Calculated properties

PBEsol run on HfTiSi4 (Amm2), (010) surface, 5.4 Å film finished: density of states within about 0.2 eV of the Fermi energy = 0.822 states/eV per atom
PBEsol run on rhombohedral AgSbTe2 finished: density of states within about 0.2 eV of the Fermi energy = 0.267 states/eV per atom, ⟨vF⟩ = 7.177 10⁵ m/s
PBE+rVV10L run on orthorhombic WMoN2(1 0 0) slab (Pnnm), 9.8 Å thick finished: density of states within about 0.2 eV of the Fermi energy = 0.466 states/eV per atom
PBE+D3(BJ) run on trigonal NbSSe (P-3m1) finished: density of states within about 0.2 eV of the Fermi energy = 0.886 states/eV per atom
r²SCAN+rVV10 run on TaSnS2 (P63/mmc), (11-20) surface, 8.2 Å film finished: density of states within about 0.2 eV of the Fermi energy = 0.344 states/eV per atom
PBEsol run on β-tin Si(0 0 1) slab, 4.6 Å thick (remark: doubtful) finished: density of states within about 0.2 eV of the Fermi energy = 0.423 states/eV per atom
PBEsol run on rhombohedral RuIrSi4(11-20) slab (R-3m), 7.7 Å thick finished: density of states within about 0.2 eV of the Fermi energy = 0.482 states/eV per atom
PBEsol run on ThSb2, (100) film, about 9 Å thick finished: density of states within about 0.2 eV of the Fermi energy = 0.681 states/eV per atom
vdW-DF-C09 run on trigonal HfNb2CN2(10-10) slab (P-3m1), 10.9 Å thick finished: density of states within about 0.2 eV of the Fermi energy = 0.358 states/eV per atom
LDA run on orthorhombic MnNi2Ge2(0 0 1) slab (Cmcm), 14.4 Å thick (remark: doubtful) finished: density of states within about 0.2 eV of the Fermi energy = 1.448 states/eV per atom
PBE run on rock-salt InP(0 0 1) slab, 11.1 Å thick finished: density of states within about 0.2 eV of the Fermi energy = 0.515 states/eV per atom
LDA run on CdSnAs2 (R-3m) finished: density of states within about 0.2 eV of the Fermi energy = 0.533 states/eV per atom, ⟨vF⟩ = 8.022 10⁵ m/s